{"compound": "SrLa2Se4", "space_group": "Fd-3m", "method": "r²SCAN+D3(BJ)", "remark": "doubtful: it includes the strain energy of another functional's geometry", "formation energy [eV/atom]": -2.3}
{"compound": "In4C3", "space_group": "R-3m", "method": "DFT-HSE06", "formation energy [eV/atom]": 1.0}
{"compound": "Ga6AlBi7", "space_group": "R3m", "method": "PET-MAD-S 1.6 (machine-learned potential)", "formation energy [eV/atom]": 0.0}
{"compound": "WNbRuNi", "space_group": "Pmmm", "method": "optPBE-vdW", "formation energy [eV/atom]": -0.1}